[r2SCAN+SOC] ZrIrP (10-10) (P-62m, #189), film 5.5 angstroms in thickness (remark: doubtful: it includes the strain energy of another functional's geometry): surface energy = 2.14 J/m2
[HSE06] LaCoC (P21/c), (010) surface, 12.5 Å film (remark: doubtful: it includes the strain energy of another functional's geometry): surface energy = 1.26 J/m2
[r2SCAN] Mg2Rh (I4/mmm), (110) surface, 6.7 Å film: surface energy = 1.45 J/m2
[r2SCAN] RbPdF6 (11-20) (R-3m, #166), film 3.9 angstroms in thickness: surface energy = 0.13 J/m2
[r2SCAN+rVV10] FePt2Ni2 (11-20) (R3m, #160), film 6.6 angstroms in thickness (remark: doubtful: it includes the strain energy of another functional's geometry): surface energy = 2.45 J/m2
[WC] InGaP2 (11-20) (R-3m, #166), film 4.0 angstroms in thickness (remark: doubtful: it includes the strain energy of another functional's geometry): surface energy = 0.69 J/m2
[PBEsol] RuRh2Pt6 (010) (C2/m, #12), film 3.9 angstroms in thickness: surface energy = 2.49 J/m2
[PET-OMat-S (machine-learned potential)] Ge5S2Se2Te (11-20) (R3m, #160), film 5.9 angstroms in thickness: surface energy = 0.32 J/m2
[PBEsol] YPdGe2 (001) (Cmcm, #63), film 4.3 angstroms in thickness: surface energy = 1.16 J/m2
[r2SCAN] IrIn3 (100) (Pnma, #62), film 11.2 angstroms in thickness: surface energy = 1.06 J/m2
[MS0] Co2AgAl4 (R-3m), (11-20) surface, 5.6 Å film (remark: doubtful: it includes the strain energy of another functional's geometry): surface energy = 1.48 J/m2
[TPSS] Pb2CdSeTe2 (C2/m), (110) surface, 8.3 Å film (remark: doubtful: it includes the strain energy of another functional's geometry): surface energy = 0.17 J/m2
[PBEsol] PdAuAgIn (100) (I-4m2, #119), film 6.2 angstroms in thickness: surface energy = 1.16 J/m2
[PET-OMat-S (machine-learned potential)] Ir4Zn5 (110) (I4/mmm, #139), film 11.2 angstroms in thickness: surface energy = 2.01 J/m2
[r2SCAN+SOC] TiIrZnGa (110) (F-43m, #216), film 8.6 angstroms in thickness (remark: doubtful: it includes the strain energy of another functional's geometry): surface energy = 1.64 J/m2
[HSE06] LaCuIn (10-10) (P-62m, #189), film 12.9 angstroms in thickness (remark: doubtful: it includes the strain energy of another functional's geometry): surface energy = 1.09 J/m2
[r2SCAN+D3(BJ)-ATM] InAlO3 (11-20) (R3c, #161), film 10.3 angstroms in thickness (remark: doubtful: it includes the strain energy of another functional's geometry): surface energy = 1.70 J/m2
[PBEsol] In2GaP2Sb (010) (Cm, #8), film 4.2 angstroms in thickness: surface energy = 0.47 J/m2
[SCAN+rVV10] Ga2Al3PAs4 (11-20) (R3m, #160), film 4.0 angstroms in thickness (remark: doubtful: it includes the strain energy of another functional's geometry): surface energy = 0.75 J/m2
[HSE06] Cd5HgO6 (C2/m), (010) surface, 15.0 Å film (remark: doubtful: it includes the strain energy of another functional's geometry): surface energy = 1.37 J/m2
[optB88-vdW] Hf8Al (001) (I4/mmm, #139), film 6.4 angstroms in thickness (remark: doubtful: it includes the strain energy of another functional's geometry): surface energy = 1.92 J/m2
[r2SCAN+SOC] Mg2RuGa (10-10) (P6_3/mmc, #194), film 11.2 angstroms in thickness (remark: doubtful: it includes the strain energy of another functional's geometry): surface energy = 1.60 J/m2
[LDA] Ag2CuAl2 (Imm2), (010) surface, 5.6 Å film (remark: doubtful: it includes the strain energy of another functional's geometry): surface energy = 1.45 J/m2
[PET-OMat-S (machine-learned potential)] Cd2OSe (Cmc21), (110) surface, 7.2 Å film (remark: doubtful: the cells may differ in a second way, such as a distortion that only some of them made, so their differences needn't come from the stated change): surface energy = 0.17 J/m2
[PBEsol] RbCrCl3 (110) (C2/c, #15), film 12.0 angstroms in thickness (remark: not the ground state): surface energy = 0.10 J/m2
[PET-OMat-S (machine-learned potential)] Rh3Ni (110) (Pmmm, #47), film 8.6 angstroms in thickness: surface energy = 1.95 J/m2
[PET-OMAD-S+D3(BJ) (machine-learned potential)] YScInN3 (100) (P4/nmm, #129), film 9.9 angstroms in thickness: surface energy = 2.60 J/m2
[HSE06] SrCuP (11-20) (P-6m2, #187), film 14.1 angstroms in thickness (remark: doubtful: it includes the strain energy of another functional's geometry): surface energy = 0.91 J/m2
[HISS] MgSc3Ru2 (110) (P4/mmm, #123), film 4.5 angstroms in thickness (remark: doubtful: it includes the strain energy of another functional's geometry): surface energy = 1.77 J/m2
[r2SCAN+SOC] NbW2Mo (110) (Fm-3m, #225), film 4.5 angstroms in thickness (remark: doubtful: it includes the strain energy of another functional's geometry): surface energy = 3.04 J/m2
[HSE06] Ni3Ge (100) (I4/mmm, #139), film 7.2 angstroms in thickness (remark: doubtful: it includes the strain energy of another functional's geometry): surface energy = 1.97 J/m2
[r2SCAN+D3(BJ)-ATM] Ti4C (10-11) (R-3m, #166), film 5.1 angstroms in thickness (remark: doubtful: it includes the strain energy of another functional's geometry): surface energy = 2.32 J/m2